Computed values

PET-MAD-S 1.6 (machine-learned potential) gives CuGe3Te4 (space group Cmmm, No. 65) (at 2 GPa) a volume of 24 Å³/atom.

rSCAN gives ordered Ge0.125Si0.875 (space group Amm2, No. 38) (+1% biaxial strain in the (100) plane, other dimensions held) a calculated band gap of 0.7 eV.

PBE+D3(BJ) gives Ag3Mg (space group P6_3/mmc, No. 194) (on the lattice of MgCd3) a calculated band gap of 0.0 eV.

r2SCAN predicts that Ruddlesden-Popper Sr2SnO4 (space group I4/mmm) (+1.6% biaxial strain in the (110) plane, other dimensions held) has an electron effective mass of 0.36 m_e.

PET-OMAD-S (machine-learned potential) predicts that In2GaAlSbAs3 (space group Pmm2) (-1% uniaxial strain along [010]) has an energy relative to the unstrained cell of 0.601 meV/atom and a uniaxial stress, positive in tension of -0.710 GPa.

MEAM (force field) gives MnFeCo6 (space group P4/mmm) (+2.4% biaxial strain in the (100) plane) a volume of 11 Å³/atom.

r2SCAN gives Na2InSn (space group P63/mmc) a density of states within about 0.2 eV of the Fermi level of 0.504 states/eV per atom.

In the lab, unstrained HgI2 (P42/nmc) shows a refractive index of 2.45 (at 589 nm, lower of two listed values). PBE+D3(BJ) predicts that α-mercury(II) iodide (+2.4% biaxial strain in the (001) plane) (remark: doubtful) has a mean electronic relative permittivity of 6.486 and a long-wavelength refractive index (mean over directions) of 2.547.